First-principles data

r2SCAN+rVV10 gives a neutral Te vacancy in DySbTe3 in R3m (Te-rich) a defect formation enthalpy ΔH_f of 2.08 eV.
r2SCAN+D4 gives Sc2TeO6 (scandium tellurate) in #150 an average volume per atom of 11.8 Å³/atom.
r²SCAN gives Sr6In2N in Fm-3m a total magnetic moment per atom of 0.27 μB per atom.
HSE predicts that ZnBeGe2N4 in I-4 has a computed minimum direct band gap of 3.83 eV and a computed SOC-corrected band gap of 3.82 eV.
r2SCAN+rVV10 predicts that HgLi2O4Si in #121 has a total magnetic moment per atom of 0.00 μB per atom.
r²SCAN predicts that N3Sc2Y in #12 has a bulk elastic modulus of 194 GPa.
In experiments on CdSnAs2 (I-42d), the band gap is 0.26 eV (chalcopyrite, 0 K). HSE gives chalcopyrite cadmium tin diarsenide a computed band gap E_g of 0.27 eV.
r²SCAN gives YTiSbO6 in Pna21 an average volume per atom of 11.7 Å³/atom.
r²SCAN gives the Ca5O6Zn (131) surface in #12 an electron affinity (semilocal DFT) of 0.43 eV and an ionisation potential from a semi-local functional of 4.62 eV.
the RPA on formation and cohesion (on r2SCAN's orbitals) predicts that IrS4 in P21/c has a compound formation energy from RPA total energies of -0.20 eV per atom and a RPA atomization energy per atom of 3.83 eV per atom.
r²SCAN gives Zn2TiO4 (dizinc titanate) in #122 a total magnetic moment per atom of 0.00 μB per atom.
HSE06+D3 gives SiSe15O32 in Cm a total magnetic moment per atom of 0.00 μB per atom.